amorphous MoO3 with 4.1 OH/nm² (model of the native oxide on Mo), tetrakis(dimethylamido)hafnium adsorbed on a full inhibitor layer of butylphosphonic acid (bound by BuPO3H2 + OH* → PC4H10O3* + H2O; 3.4 per nm²), less one molecule per cell,, 1.46 nm² cell; optB88-vdW//r2SCAN+rVV10 (remark: not checked against measurements; its electronic state is in doubt; may be too low, as electrons probably enter the slab's coarsely sampled conduction band; one patch of a glass that a learned potential made; the reference layer relaxed to a lower form); E_ads of the molecule (negative = bound): -2.08 eV
clean Ru(0001), reaction Ru(acac)3 → C15H20O6Ru* + H* (by C-H scission; Ru(acac)3 = tris(acetylacetonato)ruthenium) at a full inhibitor layer of aniline (bound by aniline → C6H6N* + ½ H2; 1.9 per nm²), 1.57 nm² cell, gas at 10 Pa; transition-state theory on r2SCAN+rVV10 (remark: not checked against measurements; from a constrained structure, not a true saddle; the top may be a constrained point on the way into the layer; with estimated vibrations); activation energy of the reaction from the adsorbed state, from the local Arrhenius slope at 250 °C: 0.46 eV; base-10 logarithm of the Arrhenius A factor for reaction from the adsorbed precursor state in s⁻¹ at 250 °C: 12.1; log k (base 10, k in s⁻¹) for the surface reaction from the adsorbed state at 250 °C: 7.6; log10 of the backward rate constant (s⁻¹) at 250 °C: 4.0; lg of the reactive collision probability at the surface at 250 °C: -2.8
bare c-TaN(100) (distorted), reaction Hf(NMe2)4 → C8H23HfN4* + H* (by C-H scission, on the surface's metal atoms; Hf(NMe2)4 = tetrakis(dimethylamido)hafnium) at a full inhibitor layer of aniline (bound by aniline → C6H6N* + ½ H2; 3.9 per nm²), 1.54 nm² cell, gas at 10 Pa; transition-state theory on rev-vdW-DF2//r2SCAN+rVV10 (remark: not checked against measurements; a product has no bond to the surface, and might desorb; from a constrained structure, not a true saddle; its electronic state is in doubt; the ideal slab's distortion is peculiar to this cell; with estimated vibrations); lg(r_net / s⁻¹) per site, competing pathways excluded, T = 150 °C: -32.4; lg(r_net / s⁻¹) per site, competing pathways excluded, T = 250 °C: -27.9; lg(r_net / s⁻¹) per site, competing pathways excluded, T = 350 °C: -24.8
wurtzite-structure (B4) CoO(0001) with 5.7 bridging OH per nm², standing in for the native oxide of cobalt, reaction [C2H5O]* + Hf(NMe2)4 → NMe2* + [C2H5O]Hf(NMe2)3 (Hf(NMe2)4 = tetrakis(dimethylamido)hafnium) at a full inhibitor layer of ethanol (bound by EtOH + OH* → C2H5O* + H2O; 5.7 per nm²), less one molecule per cell,, 1.40 nm² cell, gas at 10 Pa; transition-state theory on optB88-vdW//r2SCAN+rVV10 (remark: not checked against measurements; from a constrained structure, not a true saddle; in the adsorbed product the ligand only bridges to the surface; other bonds change too; this method nearly closes the oxide's gap; with estimated vibrations); log10 of the backward rate constant (s⁻¹) at 250 °C: 6.6
model Ru native oxide: disordered RuO2 overlayer on Ru(0001), 3.8 OH per nm², reaction O-H* + Ru(EtCp)2 → O-Ru(EtCp)* + EtCpH (Ru(EtCp)2 = bis(ethylcyclopentadienyl)ruthenium) at a full inhibitor layer of bis(dimethylamino)dimethylsilane (bound by SiMe2(NMe2)2 + H* → SiC4H12N* + C2H7N; 1.9 per nm²), 1.57 nm² cell; rev-vdW-DF2//r2SCAN+rVV10 (remark: not checked against measurements; a spectator ligand has slipped on or left its metal; its electronic state is in doubt; one patch of a glass that a learned potential made); TS energy relative to separated reactants: 2.04 eV; activation energy E_a referenced to the adsorbed state: 2.72 eV; transition-state energy difference between the inhibited and uninhibited surfaces (inhibited − uninhibited, each at its best site): 1.59 eV; adsorbed-product state energy with respect to the isolated reactants: 2.17 eV
clean Cu(111), reaction Ru(tmm)(CO)3 → Ru(CO)3* + tmm* (Ru(tmm)(CO)3 = tricarbonyl(trimethylenemethane)ruthenium) at a full inhibitor layer of 2,2,6,6-tetramethyl-3,5-heptanedione (enol) (bound by Hthd → C11H19O2* + ½ H2; 1.3 per nm²), 1.48 nm² cell, gas at 10 Pa; transition-state theory on rev-vdW-DF2//r2SCAN+rVV10 (remark: not checked against measurements; a higher saddle may lie on the way; from a constrained structure, not a true saddle; the inhibitors move aside, over an unknown barrier; the product can fall back, so it assumes a further step that takes 1 s; the top may be a constrained point on the way into the layer; with estimated vibrations); lg(r_net / s⁻¹) per site, competing pathways excluded, T = 150 °C: -6.0; lg(r_net / s⁻¹) per site, competing pathways excluded, T = 250 °C: -7.0
amorphous HfO2 surface with an OH density of 6.7 nm⁻², reaction O-H* + Hf(NMe2)4 → O-Hf(NMe2)3* + HNMe2 (Hf(NMe2)4 = tetrakis(dimethylamido)hafnium) at a full inhibitor layer of pinacolborane (bound by HBpin + H* → BC6H12O2* + H2; 3.3 per nm²), 1.19 nm² cell, gas at 10 Pa; transition-state theory on optB88-vdW//r2SCAN+rVV10 (remark: not checked against measurements; from a constrained structure, not a true saddle; one patch of a glass that a learned potential made; with estimated vibrations); log k (base 10, k in s⁻¹) for the surface reaction from the adsorbed state at 250 °C: -54.7
clean Mo(110), reaction MoF6 → MoF4* + F* + F* at a full inhibitor layer of pyridine (bound by pyridine → C5H4N* + ½ H2; 4.6 per nm²), less one molecule per cell,, 1.54 nm² cell, gas at 10 Pa; transition-state theory on optB88-vdW//r2SCAN+rVV10 (remark: not checked against measurements; an unconfirmed saddle; the inhibitors move aside, over an unknown barrier; the product can fall back, so it assumes a further step that takes 1 s; with estimated vibrations); lg(r_net / s⁻¹) per site, competing pathways excluded, T = 250 °C: 4.2; lg(r_net / s⁻¹) per site, competing pathways excluded, T = 400 °C: 4.1; lg(r_net / s⁻¹) per site, competing pathways excluded, T = 550 °C: 4.0